First-principles data

[HSE06 (partly with r2SCAN force constants) + T-matrix and Boltzmann transport] wurtzite ZnO, lithium at an interstitial site (Li_i), charge +1, no free-carrier scattering, 1e20 defects/cm³, averaged over directions (remark: the same calculation in r2SCAN missed its lab check on dopants that give free carriers; the defect's scattering is probably a little low): k_L (T = 300 K, boundary scattering length 20 nm) = 9.23 W/mK, k_L (T = 300 K, boundary scattering length 100 nm) = 17.4 W/mK, k_L (T = 300 K, boundary scattering length 1000 nm) = 29.8 W/mK
[HSE06 (partly with r2SCAN force constants) + T-matrix and Boltzmann transport] 4H-SiC, fluorine atom occupying a carbon lattice site (FC), 4H polytype, hexagonal (h) C site, charge +3, no free-carrier scattering, averaged over directions (remark: the same calculation in r2SCAN missed its lab check on dopants that give free carriers; the defect's scattering is probably a little low; rough, as a distortion around the defect is nearly unstable): κ_L at 300 K with 1 × 10¹⁷ defects/cm³ = 468 W/mK, κ_lat(300 K) at a defect concentration of 1×10¹⁸ cm⁻³ = 445 W/mK, lattice thermal conductivity κ_l (300 K, 1e19 defects/cm³) = 359 W/mK, k_ph (300 K, defect conc. 1e20 cm⁻³) = 192 W/mK
[PBEsol (partly with r2SCAN force constants) + T-matrix and Boltzmann transport] B1 MgO, nickel at an interstitial site (Ni_i), neutral, 1e20 defects/cm³ (remark: the same calculation in r2SCAN missed its lab check; rough, as an atom is too loosely held to be harmonic): k_L (T = 300 K, boundary scattering length 20 nm) = 14.6 W/mK, k_L (T = 300 K, boundary scattering length 100 nm) = 20.9 W/mK, k_L (T = 300 K, boundary scattering length 1000 nm) = 25.6 W/mK
[PBEsol (partly with r2SCAN force constants) + T-matrix and Boltzmann transport] sapphire (Al2O3), bromine atom occupying an oxygen lattice site (BrO), charge +1, no free-carrier scattering, 1e20 defects/cm³, averaged over directions (remark: the same calculation in r2SCAN missed its lab check on dopants that give free carriers): κ_L (300 K, defect mass perturbation only) = 30.1 W/mK
[HSE06 (partly with r2SCAN force constants) + T-matrix and Boltzmann transport] Ga1 In1 O4 Zn1 (space group R3m), tantalum atom occupying a gallium lattice site (TaGa), ordered model, charge +2, no free-carrier scattering, averaged over directions (remark: the same calculation in r2SCAN missed its lab check on dopants that give free carriers; the defect's scattering is probably a little low; the real, disordered material conducts heat much less well): κ_L at 300 K with 1 × 10¹⁷ defects/cm³ = 25.4 W/mK, κ_lat(300 K) at a defect concentration of 1×10¹⁸ cm⁻³ = 25.3 W/mK, lattice thermal conductivity κ_l (300 K, 1e19 defects/cm³) = 24.7 W/mK, k_ph (300 K, defect conc. 1e20 cm⁻³) = 20.4 W/mK, lattice thermal conductivity at 300 K for a defect concentration of 1 × 10²¹ cm⁻³ = 11.2 W/mK
[PBEsol (partly with r2SCAN force constants) + T-matrix and Boltzmann transport] cubic BAs, chromium atom occupying a boron lattice site (CrB), neutral, 3 unpaired electrons (remark: the same calculation in r2SCAN missed its lab check; leaves out scattering by the defect's spin or reorientation; from a small supercell, whose images affect the defect strongly; rough, as an atom is too loosely held to be harmonic): κ_L at 300 K with 1 × 10¹⁷ defects/cm³ = 1200 W/mK, κ_lat(300 K) at a defect concentration of 1×10¹⁸ cm⁻³ = 960 W/mK, lattice thermal conductivity κ_l (300 K, 1e19 defects/cm³) = 365 W/mK, k_ph (300 K, defect conc. 1e20 cm⁻³) = 61.6 W/mK, lattice thermal conductivity at 300 K for a defect concentration of 1 × 10²¹ cm⁻³ = 8.10 W/mK
[PBEsol (partly with r2SCAN force constants) + T-matrix and Boltzmann transport] argutite (GeO2), phosphorus atom occupying a germanium lattice site (PGe), charge +1, no free-carrier scattering, averaged over directions (remark: the same calculation in r2SCAN missed its lab check on dopants that give free carriers; the defect's scattering is probably a little low): κ_L at 300 K with 1 × 10¹⁷ defects/cm³ = 44.9 W/mK, κ_lat(300 K) at a defect concentration of 1×10¹⁸ cm⁻³ = 44.9 W/mK, lattice thermal conductivity κ_l (300 K, 1e19 defects/cm³) = 44.3 W/mK, k_ph (300 K, defect conc. 1e20 cm⁻³) = 39.8 W/mK, lattice thermal conductivity at 300 K for a defect concentration of 1 × 10²¹ cm⁻³ = 24.6 W/mK
[PBEsol (partly with r2SCAN force constants) + T-matrix and Boltzmann transport] cubic diamond (C), substitutional scandium (ScC), charge -1, no free-carrier scattering (remark: the same calculation in r2SCAN missed its lab check on dopants that give free carriers; may not be converged in the phonon mesh; from a small supercell, whose images affect the defect strongly): κ_L at 300 K with 1 × 10¹⁷ defects/cm³ = 2290 W/mK, κ_lat(300 K) at a defect concentration of 1×10¹⁸ cm⁻³ = 2150 W/mK, lattice thermal conductivity κ_l (300 K, 1e19 defects/cm³) = 1460 W/mK, k_ph (300 K, defect conc. 1e20 cm⁻³) = 461 W/mK
[r2SCAN + T-matrix and Boltzmann transport] wurtzite AlN (space group P6_3mc), aluminum monovacancy (V_Al), charge -3, no free-carrier scattering, 1e20 defects/cm³, averaged over directions (remark: this method missed its lab check on dopants that give free carriers; the defect's scattering is probably a little low; a lower structure may have been missed; this charge state may not be the stable one): k_L (T = 300 K, boundary scattering length 20 nm) = 25.6 W/mK, k_L (T = 300 K, boundary scattering length 100 nm) = 49.4 W/mK, k_L (T = 300 K, boundary scattering length 1000 nm) = 83.1 W/mK
[PBEsol (partly with r2SCAN force constants) + T-matrix and Boltzmann transport] B1 N1 (space group F-43m), oxygen at an interstitial site (O_i), charge -2, no free-carrier scattering, 1e20 defects/cm³ (remark: the same calculation in r2SCAN missed its lab check on dopants that give free carriers; the defect's scattering is probably a little low): k_L (T = 300 K, boundary scattering length 20 nm) = 46.8 W/mK, k_L (T = 300 K, boundary scattering length 100 nm) = 95.7 W/mK, k_L (T = 300 K, boundary scattering length 1000 nm) = 167 W/mK
[HSE06 (partly with r2SCAN force constants) + T-matrix and Boltzmann transport] zinc-blende GaP (space group F-43m), W on Ga's site, charge -1, no free-carrier scattering, 1e20 defects/cm³ (remark: the same calculation in r2SCAN missed its lab check on dopants that give free carriers; the defect's scattering is probably a little low; from a small supercell, whose images affect the defect strongly): κ_L (300 K, defect IFC perturbation only) = 84.1 W/mK
[PBEsol (partly with r2SCAN force constants) + T-matrix and Boltzmann transport] β-Si3N4 (space group P63/m), P on Si's site, charge +1, no free-carrier scattering, 1e20 defects/cm³, averaged over directions (remark: the same calculation in r2SCAN missed its lab check on dopants that give free carriers; this method makes the pure crystal's conductivity far too high): κ_L (300 K, defect mass perturbation only) = 162 W/mK
[HSE06 (partly with r2SCAN force constants) + T-matrix and Boltzmann transport] zinc-blende GeSi, tantalum atom occupying a germanium lattice site (TaGe), ordered model, charge -1, 2 unpaired electrons, no free-carrier scattering, 1e20 defects/cm³ (remark: the same calculation in r2SCAN missed its lab check on dopants that give free carriers; leaves out scattering by the defect's spin or reorientation; from a small supercell, whose images affect the defect strongly; the real, disordered material conducts heat much less well): κ_L (300 K, defect mass perturbation only) = 52.5 W/mK, κ_L (300 K, defect IFC perturbation only) = 54.7 W/mK
[PBEsol (partly with r2SCAN force constants) + Boltzmann transport (3- and 4-phonon scattering)] monoclinic ZrO2 (space group P2_1/c), averaged over directions (remark: not checked against measurements; the host's anharmonic force constants fit less well than usual): lattice thermal conductivity at 300 K without isotope scattering = 10.8 W/mK
[r2SCAN + T-matrix and Boltzmann transport] diamond cubic Si (space group Fd-3m), substitutional cobalt (CoSi), charge -1, no free-carrier scattering, 1e20 defects/cm³ (remark: this method missed its lab check on dopants that give free carriers; rough, as its electronic state depends on the k-points; its structure depends on the supercell's size): κ_L (300 K, defect mass perturbation only) = 120 W/mK, κ_L (300 K, defect IFC perturbation only) = 61.7 W/mK
[PBEsol (partly with r2SCAN force constants) + T-matrix and Boltzmann transport] B3 AlP, arsenic atom occupying an aluminum lattice site (AsAl), neutral, 1e20 defects/cm³ (remark: the same calculation in r2SCAN missed its lab check; from a small supercell, whose images affect the defect strongly): k_L (T = 300 K, boundary scattering length 20 nm) = 8.86 W/mK, k_L (T = 300 K, boundary scattering length 100 nm) = 15.7 W/mK, k_L (T = 300 K, boundary scattering length 1000 nm) = 23.3 W/mK
[HSE06 (partly with r2SCAN force constants) + T-matrix and Boltzmann transport] beta-Ga2O3, phosphorus atom occupying an oxygen lattice site (PO), threefold (two tetrahedral Ga neighbors) O site, charge -1, P relaxed off the site, no free-carrier scattering, 1e20 defects/cm³, averaged over directions (remark: the same calculation in r2SCAN missed its lab check on dopants that give free carriers; the defect's scattering is probably a little low): κ_L (300 K, defect IFC perturbation only) = 12.8 W/mK
[HSE06 (partly with r2SCAN force constants) + T-matrix and Boltzmann transport] diamond-cubic Ge (space group Fd-3m), substitutional oxygen (OGe), charge -2, O relaxed off the site, like an interstitial beside a vacancy, no free-carrier scattering, 1e20 defects/cm³ (remark: the same calculation in r2SCAN missed its lab check on dopants that give free carriers; rough, as its electronic state depends on the k-points; rough, as an atom is too loosely held to be harmonic; rough, as it relaxed to another structure than r2SCAN's; that move may be an artifact of one k-point): κ_L (300 K, defect mass perturbation only) = 57.7 W/mK, κ_L (300 K, defect IFC perturbation only) = 24.1 W/mK
[r2SCAN + T-matrix and Boltzmann transport] cubic InP (space group F-43m), lead atom occupying an indium lattice site (PbIn), charge +1, no free-carrier scattering, 1e20 defects/cm³ (remark: this method missed its lab check on dopants that give free carriers): κ_L (300 K, defect mass perturbation only) = 29.0 W/mK
[r2SCAN + T-matrix and Boltzmann transport] zinc-blende GaAs (space group F-43m), Pb on Ga's site, charge +1, no free-carrier scattering, 1e20 defects/cm³ (remark: this method missed its lab check on dopants that give free carriers; the defect's scattering is probably a little low): k_L (T = 300 K, boundary scattering length 20 nm) = 5.78 W/mK, k_L (T = 300 K, boundary scattering length 100 nm) = 11.0 W/mK, k_L (T = 300 K, boundary scattering length 1000 nm) = 17.4 W/mK
[r2SCAN + T-matrix and Boltzmann transport] zinc-blende AlAs (space group F-43m), Cu on Al's site, charge -2, no free-carrier scattering (remark: this method missed its lab check on dopants that give free carriers; the defect's scattering is probably a little low): κ_L at 300 K with 1 × 10¹⁷ defects/cm³ = 100 W/mK, κ_lat(300 K) at a defect concentration of 1×10¹⁸ cm⁻³ = 97.5 W/mK, lattice thermal conductivity κ_l (300 K, 1e19 defects/cm³) = 80.1 W/mK, k_ph (300 K, defect conc. 1e20 cm⁻³) = 41.8 W/mK, lattice thermal conductivity at 300 K for a defect concentration of 1 × 10²¹ cm⁻³ = 17.4 W/mK
[r2SCAN + T-matrix and Boltzmann transport] wurtzite InN (space group P6_3mc), oxygen atom occupying a nitrogen lattice site (ON), charge +1, no free-carrier scattering, 1e20 defects/cm³, averaged over directions (remark: this method missed its lab check on dopants that give free carriers; the defect's scattering is probably a little low): k_L (T = 300 K, boundary scattering length 20 nm) = 11.6 W/mK, k_L (T = 300 K, boundary scattering length 100 nm) = 30.8 W/mK, k_L (T = 300 K, boundary scattering length 1000 nm) = 65.8 W/mK
[r2SCAN + T-matrix and Boltzmann transport] alpha-GaN, tungsten atom occupying a gallium lattice site (WGa), charge +3, no free-carrier scattering, 1e20 defects/cm³ (remark: this method missed its lab check on dopants that give free carriers; the defect's scattering is probably a little low): in-plane (⊥ c) lattice thermal conductivity at 300 K = 90.5 W/mK, lattice contribution to the thermal conductivity in the c direction at 300 K = 84.4 W/mK
[HSE06 (partly with r2SCAN force constants) + T-matrix and Boltzmann transport] baddeleyite-type HfO2, tantalum atom occupying a hafnium lattice site (TaHf), charge +1, no free-carrier scattering, 1e20 defects/cm³, axes a < b < c (remark: the same calculation in r2SCAN missed its lab check on dopants that give free carriers; the defect's scattering is probably a little low; the change in the bonds probably reaches beyond the atoms calculated; the host's anharmonic force constants fit less well than usual): lattice thermal conductivity κ_lat in the [100] direction at 300 K = 13.2 W/mK, lattice thermal conductivity along the b axis at 300 K = 14.0 W/mK, κ_lat normal to the ab plane at 300 K = 11.2 W/mK